1. clean Ge(100)-p(2×2) surface with asymmetric dimers, surface Ge atom (bonded to 3 Ge, and to N of the adsorbate; 0.5 Å below the adsorbate-free surface's top heavy atom; one of 2 alike) beside intact adsorbed Sn(NMe2)4, 0.78 nm⁻² coverage: PBEsol ΔSCF on r2SCAN+rVV10 geometries (remark: its lab check passed, but had no case like this; a 3p hole stands in for the 3d one; at best metastable, as a reacted form is lower) core-level Ge 3d5/2 binding energy (from the vacuum level of the adsorbate-free surface, calibrated to one measured line) 34.11 eV, core-level Ge 3d5/2 binding-energy shift (relative to the substrate's own line) 0.28 eV
2. bare Si0.5Ge0.5(100), with buckled dimers (p(2×2)), surface Ge atom (bonded to Si and 2 Ge, and to O of the adsorbate; 3.3 Å below the adsorbate-free surface's top heavy atom) beside reacted O2 (split into O (on Si) and O (on Ge and Si)), coverage 0.82 per nm²: HSE06 ΔSCF on r2SCAN+rVV10 geometries (remark: one random arrangement of the alloy; a 3p hole stands in for the 3d one; other products may be lower) core-level Ge 3d5/2 binding energy (from the vacuum level of the adsorbate-free surface, calibrated to one measured line) 34.58 eV, core-level Ge 3d5/2 binding-energy shift (relative to the substrate's own line) 0.65 eV